DFT results

Zn₅As₂S₁₀ (C2) / DFT (r2SCAN) / mean atomic volume 21.6 Å3/atom
TiNbO2 (R-3m) / Meep, on r2SCAN / photomask dense-line image contrast 96.6 % / reticle-induced offset in best focus between two pitches 6.8 nm
KTl3Cu4O4 (C2) / r2SCAN+U / magnetic moment per atom 0.00 μB per atom
ScNbTe₃ (R3m) / DFT-PBEsol / mean atomic volume 26.2 Å3/atom